DFT results

compound	functional	remark	result
O-transfer step from adsorbed CH₃C(O)CHC(CH₂)O to the Mo(321) surface, CH₃C(O)CHC(CH₂)O* → CH₃CCHC(CH₂)O* + O*	harmonic transition-state theory on rev-vdW-DF2	this method missed its lab check on barriers	log10 of the forward rate constant in s⁻¹ at 200 °C 6.5; log10 of the forward rate constant in s⁻¹ at 300 °C 7.6; log10 of the forward rate constant in s⁻¹ at 400 °C 8.4; 300 °C reverse rate constant per site at unit coverages, log10(k/s⁻¹) -4.2
elementary step CH₃C(C)C(CH)CH₂* + O* → CH₃C(C)C(C)CH₂* + OH* on Ru(101̄5)	harmonic transition-state theory on RPBE//rev-vdW-DF2	-	log10 of the forward rate constant in site⁻¹ s⁻¹ at 200 °C and unit coverages -2.5; log10 of the forward rate constant in site⁻¹ s⁻¹ at 300 °C and unit coverages 0.2; log10 of the forward rate constant in site⁻¹ s⁻¹ at 400 °C and unit coverages 2.1; 300 °C reverse rate constant per site at unit coverages, log10(k/s⁻¹) -3.9
surface reaction CCC_ads → C2_ads + C_ads over Rh(211)	harmonic transition-state theory on RPBE//rev-vdW-DF2	-	log10 of the forward rate constant in s⁻¹ at 200 °C 2.6; log10 of the forward rate constant in s⁻¹ at 300 °C 4.4; log10 of the forward rate constant in s⁻¹ at 400 °C 5.7; 300 °C reverse rate constant per site at unit coverages, log10(k/s⁻¹) -4.0